First-principles data

lutetium oxychloride (P63mc) | GW (G0W0@r2SCAN) | calculated VBM–CBM gap 6.98 eV